When Cs substituting for Rb in RbCu$_2$I$_3$ (Pnma) (substitution level 1/8) is calculated with DD-RSH-CAM+SOC, the calculated widest gap in the density of states around E$_F$ is 4.502 eV and the calculated energy of the lowest unoccupied state relative to the highest occupied state is 4.502 eV.

When Ti substituting for In in InGa$_3$As$_2$Sb$_2$ (C2) (substitution level 1/4) is calculated with PBEsol, the substitution energy is 0.66 eV.

We ran r2SCAN+D3(BJ)-ATM on a neutral vacancy on the W sublattice in WPd$_6$Zn (P4/mmm) (32-atom cell, μ$_i$ = μ$_i$(pure element)) and found that its formation energy E$_f$ is 0.97 eV.

We ran PET-OMAD-S (machine-learned potential) on Cd substituting for Al (next to 6 Al, 2 Fe and 4 La) in LaFeAl4 (Pmma) (1 in 16) and found that its substitution energy is 0.49 eV.